Simulation summary

gas-phase reaction InH2Br → InH + HBr | r²SCAN-D4//PBE0-D3(BJ) (remark: not checked against measurements) | ΔH‡ (298 K), one step 156.2 kJ mol⁻¹
gas-phase abstraction from AlH(CH3)2 by OH to form AlH(CH2)(CH3) and H2O | r²SCAN-D4//ωB97X-D3(BJ) (remark: the same calculation in ωB97M-V missed its lab check on activation energies; the saddle lies below the separated products) | H(TS) − H(separated reactants) at 298 K on the doublet (S = 1/2) surface -130.5 kJ mol⁻¹